DFT results

At the r²SCAN+rVV10 level, LiZn2GaCl6 [C2/c] shows an occupied Cl 3p band center relative to the valence band maximum of -2.95 eV.
At the DFT (r2SCAN) level, MgWRh6 [P4/mmm] shows a volume-specific absorption cross-section σ_abs/V of a small sphere in H₂O (400–700 nm) of 7.5 μm²/μm³ and a volume-specific absorption cross-section σ_abs/V of a small sphere in H₂O (700–1350 nm) of 2.7 μm²/μm³.
At the DFT (r2SCAN) level, ZnMnN (zinc manganese nitride) [R3m, No. 160] shows an interband part of Im ε(ω) at a photon energy of 3 eV of 13 and an interband part of Im ε(ω) at a photon energy of 5 eV of 8.3.
According to DFT (r2SCAN), YPt4Sn12 intermetallic [Im-3, No. 204] has a principal EFG component Vzz at the Y site of 0.00 ×10²¹ V/m², a principal EFG component Vzz at the Sn site of -10.6 ×10²¹ V/m² and a tin electric field gradient (EFG) asymmetry parameter of 0.63.
At the r²SCAN+rVV10 level, ZnSnSb2 (zinc tin antimonide) [P-4m2, No. 115] shows a principal EFG component Vzz at the Sb site of -27.2 ×10²¹ V/m², an antimony electric field gradient (EFG) asymmetry parameter of 0.56, an abs(CQ) for Sb of 357 MHz and a highest NQR transition frequency for Sb of 101 MHz.
According to DFT (r2SCAN), Mo3IrB3 [Cmcm] has a R(450 nm) of 55 %, a R(550 nm) of 61 %, a R(633 nm) of 64 % and a R(650 nm) of 65 %.
According to DFT (r2SCAN), Hf4C2BiS [P-6m2] has a principal EFG component Vzz at the C site of 0.27 ×10²¹ V/m², a carbon electric field gradient (EFG) asymmetry parameter of 0.00, a principal EFG component Vzz at the Bi site of -41.7 ×10²¹ V/m², a bismuth electric field gradient (EFG) asymmetry parameter of 0.00, an abs(CQ) for Bi of 426 MHz and a highest NQR transition frequency for Bi of 71.0 MHz.
According to r²SCAN+rVV10, CrSiTe3 [R-3, No. 148] has a ⟨V_Bader⟩(Cr) of 12.7 Å³, a ⟨V_Bader⟩(Si) of 16.3 Å³ and a ⟨V_Bader⟩(Te) of 36.8 Å³.
According to r²SCAN+rVV10 shifted to the HSE06 gap, Mg(ClO4)2·2H2O [C2/m, No. 12] has a RI at 589 nm (vibration direction 41° from a) of 1.56, a RI at 589 nm (along b) of 1.57 and a n (λ = 589 nm, E at 23° to c) of 1.58.
According to DFT (r2SCAN), TiFe5Co6 intermetallic [Cmmm, No. 65] has a principal EFG component Vzz at the Ti site of -0.52 ×10²¹ V/m², a titanium electric field gradient (EFG) asymmetry parameter of 0.42, an abs(CQ) for Ti of 3.11 MHz and a highest NQR transition frequency for Ti of 0.654 MHz.
At the DFT (r2SCAN) level, Pd2Si (palladium silicide) [I4/mmm, No. 139] shows an elastic tensor component C11 of 233 GPa, an elastic tensor component C12 of 168 GPa, an elastic tensor component C13 of 152 GPa, an elastic tensor component C33 of 190 GPa, an elastic tensor component C44 of 49.1 GPa and an elastic tensor component C66 of 81.8 GPa.
According to DFT (r2SCAN), YPd14Sn intermetallic [P4/mmm, No. 123] has a calculated band gap Eg of 0.00 eV.
According to DFT (r2SCAN), Sc3Mg2Pd2 intermetallic [C2/m, No. 12] has an ε′(633 nm) of -4.3 and an imaginary relative permittivity (2nk) at 633 nm of 16.
At the DFT (r2SCAN) level, Mn2CoAu intermetallic [P4/mmm, No. 123] shows a DOS at EF with SOC of 0.31 per eV per atom.
At the DFT (r2SCAN) level, K3VO2S2 [P2_1/c, No. 14] shows an elastic tensor component C44 of 9.7 GPa, an elastic tensor component C55 of 9.5 GPa, an elastic tensor component C66 of 13.4 GPa, an elastic tensor component C15 of 0.2 GPa, an elastic tensor component C25 of 2.3 GPa and an elastic tensor component C35 of 3.7 GPa.
According to DFT (r2SCAN), SrAgGa2Ge (strontium silver gallium germanide) [Imm2, No. 44] has a mean Bader charge on strontium atoms of 1.38 e, a mean Bader charge on silver atoms of -0.41 e, a mean Bader charge on gallium atoms of -0.11 e and a mean Bader charge on germanium atoms of -0.74 e.
According to DFT (r2SCAN), HfTiFe4 intermetallic [P-3m1, No. 164] has a ⟨V_Bader⟩(Hf) of 14.2 Å³, a ⟨V_Bader⟩(Ti) of 11.2 Å³ and a ⟨V_Bader⟩(Fe) of 14.5 Å³.
At the r²SCAN+rVV10 level, C18H22N4O6 [P-1, No. 2] shows a dE_g/dP of -120 meV/GPa, a calculated slope of Eg versus the natural logarithm of volume of 1.64 eV, a calculated derivative of the smallest direct gap with respect to ln V of 1.36 eV and an inverse volume compressibility of 13.6 GPa.
According to r²SCAN shifted to the HSE06 gap, As2Te2O9 [Cc, No. 9] has a n (λ = 589 nm, E at 27° to c) of 1.98, a RI at 589 nm (along b) of 2.01 and a RI at 589 nm (vibration direction 13° from a) of 2.09.
At the r²SCAN+U level, SrUO3 [Pnma] shows a Pugh ratio (K/G) of 2.56, a longitudinal elastic wave velocity (vl) of 4.95 km s⁻¹, a shear sound velocity of 2.51 km s⁻¹, a mean acoustic wave velocity of 2.81 km s⁻¹, a T_Debye of 332 K and an amorphous limit of the lattice thermal conductivity of 0.87 W/m-K.
At the DFT (r2SCAN) level, YMg3Al8 [P3m1] shows a nearest-neighbour spacing d(Al–Al) of 2.67 Å, a first-neighbor distance r(Mg–Al) of 3.08 Å and a first-neighbor distance r(Y–Al) of 3.14 Å.
According to GW (G₀W₀@r²SCAN), BiOSe [I4/mmm, No. 139] has a calculated band gap Eg of 1.07 eV.
According to r²SCAN+rVV10, Ca2AuTe (calcium gold telluride) [Cmcm, No. 63] has a mean Bader charge on calcium atoms of 1.44 e, a mean Bader charge on gold atoms of -1.39 e and a mean Bader charge on tellurium atoms of -1.49 e.
At the DFT (r2SCAN) level, Zr2CrIn intermetallic [P4/mmm, No. 123] shows a mean Bader charge on zirconium atoms of 0.94 e, a mean Bader charge on chromium atoms of -0.89 e and a mean Bader charge on indium atoms of -0.99 e.